DFT results

Formula  Space group  System  Functional  Remark  Defect formation enthalpy ΔH_f [eV]
Sn2SSe2Te  P3m1  neutral Te-on-Se antisite (site 2 of 2), 24-atom cell, from the pure elements  revPBE+D3(BJ)  doubtful: it includes the strain energy of another functional's geometry  0.40